When Ni2Si (space group Pnma) (Co2Si-type structure, axes b < a < c, in shear on (010) along [100], other stresses relaxed) is calculated with r2SCAN meta-GGA, the interatomic distance of the Ni-Ni neighbours stretched most by the load at 0% strain in shear is 2.634 Å, the interatomic distance of the Ni-Ni neighbours stretched most by the load at 1.4% strain in shear is 2.665 Å, the interatomic distance of the Ni-Ni neighbours stretched most by the load at 3.5% strain in shear is 2.715 Å, the interatomic distance of the Ni-Ni neighbours stretched most by the load at 7% strain in shear is 2.830 Å, the interatomic distance of the Ni-Ni neighbours stretched most by the load at 10.5% strain in shear is 2.967 Å and the interatomic distance of the Ni-Ni neighbours stretched most by the load at 11.4% strain in shear is 3.015 Å.
We ran GGA-PBEsol on Ni (nickel) (space group Fm-3m) (fully relaxed (110)[001] shear deformation) and found that its interatomic distance of the Ni-Ni neighbours stretched most by the load at 0% strain in shear is 2.450 Å, its interatomic distance of the Ni-Ni neighbours stretched most by the load at 1.4% strain in shear is 2.462 Å, its interatomic distance of the Ni-Ni neighbours stretched most by the load at 3.5% strain in shear is 2.482 Å, its interatomic distance of the Ni-Ni neighbours stretched most by the load at 7% strain in shear is 2.517 Å, its interatomic distance of the Ni-Ni neighbours stretched most by the load at 10.5% strain in shear is 2.554 Å and its interatomic distance of the Ni-Ni neighbours stretched most by the load at 14% strain in shear is 2.594 Å.